Computed values

La₄O₄TeS in Cmmm was studied in SevenNet-0 (machine-learned potential) (remark: without LO-TO splitting), where its highest zone-center phonon frequency equals 483 cm-1. Within PET-MAD-S 1.6 (machine-learned potential), La₇In intermetallic in Fm3̄m (ε_[110] = +3%, uniaxial) (remark: doubtful: this method may have relaxed the cell to another structure than the given one) is found to have an energy relative to the unstrained cell of -4.332 meV/atom and a uniaxial stress, positive in tension of -0.208 GPa. Within r2SCAN+SOC, A15 SnTa₃ (-3.6% (001) biaxial strain) is found to have a density of states within about 0.2 eV of the Fermi level of 0.876 states/eV per atom, an energy relative to the unstrained cell of 56.19 meV/atom and a mean in-plane stress, positive in tension of -15.14 GPa. Ba₂Au₂In intermetallic in Immm was studied in DFT-LDA, where its density of states within about 0.2 eV of the Fermi level equals 0.692 states/eV per atom.